{"formula": "a-InGaZnO4 (cooling rate 270 K/ps)", "case": "In atom (bonded to 5 O; 3.23 Å from the defect) at an O vacancy holding two H (charge 0; as two H on metals; the missing O was bonded to 2 In and 2 Ga; nearest metals Ga at 1.8 Å, In at 2.1 Å, Ga at 2.4 Å, In at 2.5 Å and In at 3.6 Å)", "xc": "DFT (r2SCAN)", "remark": "such values missed their lab check, which had only other elements; a learned potential made the glass; the sign means little, as η is near 1", "C_Q(¹¹⁵In) [MHz]": -236, "EFG tensor asymmetry": 0.98}